{"compound": "RhB", "space_group": "P63/mmc", "method": "DFT (PBEsol)", "density of states within about 0.4 eV of the Fermi level [states/eV per atom]": 0.131}